{"formula": "pristine TiN(100)", "case": "RuO4 adsorbed on a full inhibitor layer of octylphosphonic acid (bound by OctPO3H2 → PC8H18O3* + ½ H2; 5.0 per nm²), less one molecule per cell,, slab cell with a surface area of 1.78 nm²", "xc": "rev-vdW-DF2//r2SCAN+rVV10", "remark": "not checked against measurements; its electronic state is in doubt", "molecular E_ads, negative for exothermic adsorption [eV]": -4.02}
{"formula": "amorphous HfO2 with 6.7 F per nm²", "case": "bis(ethylcyclopentadienyl)ruthenium adsorbed on a full inhibitor layer of aniline (bound by aniline → aniline*; 3.3 per nm²), 1.19 nm² cell", "xc": "rev-vdW-DF2//r2SCAN+rVV10", "remark": "not checked against measurements; one patch of a glass that a learned potential made; the slab has a lower form", "molecular E_ads, negative for exothermic adsorption [eV]": -0.75}